{"compound": "TaYN2", "space_group": "R-3m", "method": "hybrid DFT (HSE06)", "density of states N(E) averaged over approximately EF ± 0.2 eV [states/eV per atom]": 0.272, "average electron speed at the Fermi level [10⁵ m/s]": 7.199, "Hill shear modulus [GPa]": 158.3, "Young's modulus E in the Hill approximation [GPa]": 394.9, "elastic constant C11 [GPa]": 455.9, "elastic constant C12 [GPa]": 143.5}